DFT results

HfMg2O4 (100) surface (C2/m, No. 12), 15.8 Å slab by LDA -> conduction band minimum below the vacuum level 2.58 eV
Cd2MgSe5Zn2 (11-20) surface (R3m, No. 160), 4.1 Å slab by HSE06 -> conduction band minimum below the vacuum level 3.30 eV
Ba2VO4 (I4/mmm), (001) surface, 6.6 Å film by MS0 -> conduction band minimum below the vacuum level 0.72 eV
MoN3Y (100) surface (Ama2, No. 40), 5.6 Å slab by r2SCAN+SOC -> conduction band minimum below the vacuum level 2.85 eV
SeTe2Zn3 (10-10) surface (P63mc, No. 186), 3.6 Å slab by HSE12 -> conduction band minimum below the vacuum level 2.93 eV
Cd3Mg2STe4 (11-20) surface (R3m, No. 160), 6.7 Å slab by r2SCAN -> conduction band minimum below the vacuum level 3.39 eV
AgBiCl6Rb2 (100) surface (I4/m, No. 87), 14.6 Å slab by LDA -> conduction band minimum below the vacuum level 4.03 eV
MgPbSe3Sn (11-20) surface (P3m1, No. 156), 4.1 Å slab by HSE06 -> conduction band minimum below the vacuum level 2.93 eV
Cd2Cs2SnTe4 (010) surface (C2/m, No. 12), 7.0 Å slab by MS-PBEl -> conduction band minimum below the vacuum level 2.05 eV
ordered Ge0.25Si0.75 (001) surface (Pmmn, No. 59), d_slab = 16.4 Å, hydrogen termination by PBEsol -> conduction band minimum below the vacuum level 3.93 eV
Cl4HgK2 (001) surface (C2/m, No. 12), 13.8 Å slab by HSE06 -> conduction band minimum below the vacuum level 2.69 eV
AgCl3Mg (001) surface (P21/m, No. 11), 17.7 Å slab by BEEF-vdW -> conduction band minimum below the vacuum level 4.01 eV